First-principles data

crystal, symmetry, case, functional, remark, result, measured
Al1 In1 O3, "R32, #155", -, RPBE, doubtful, harmonic mean of the directional hole effective masses 1.867 m0, -
In3BP2As2, Pmm2, -, r²SCAN, -, harmonic mean of the directional hole effective masses 0.084 m0, -
Al3 As2 Ga2 P3, "Cm, #8", -, PBE+D3, -, harmonic mean of the directional hole effective masses 0.241 m0, -
Al7 As2 P4 Sb1, "Cm, #8", -, PBE+D3(BJ), -, harmonic mean of the directional hole effective masses 0.355 m0, -
Al1 Ga1 In2 Se6, -, 2D sheet, revPBE+D3(BJ), -, harmonic mean of the directional hole effective masses 0.482 m0, -
O6 Sn1 Sr2 Ti1, "Fm-3m, #225", -, rVV10, doubtful, harmonic mean of the directional hole effective masses 1.105 m0, -
Sn2SSe3, P-3m1, -, PBE+D3(BJ), -, harmonic mean of the directional hole effective masses 0.643 m0, -
orthorhombic Ta3N5, -, under biaxial strain of -0.8% in the (001) plane, GGA-PBE, -, "harmonic mean of the directional hole effective masses 0.547 m0; E_strained − E_unstrained 2.671 meV atom⁻¹; average in-plane normal stress (+ tensile, − compressive) -3.982 GPa", -
O6 Sb1 Sr2 Y1, "Fm-3m, #225", -, GGA-PBE, -, harmonic mean of the directional hole effective masses 1.354 m0, -
Al3 In1 N4, "I4/mmm, #139", same cell size and shape as Sc3InN4, SCAN, -, harmonic mean of the directional hole effective masses 0.492 m0, -
zinc-blende GaAs, F-43m, "-3% biaxial strain in the (001) plane, other dimensions held", AM05, -, harmonic mean of the directional hole effective masses 0.070 m0, unstrained GaAs (F-43m): hole mass = 0.5 m_e (298 K)
kappa-Al2O3, -, under biaxial strain of -1% in the (001) plane, r²SCAN, -, "harmonic mean of the directional hole effective masses 3.086 m0; E_strained − E_unstrained 2.664 meV atom⁻¹; average in-plane normal stress (+ tensile, − compressive) -4.804 GPa", -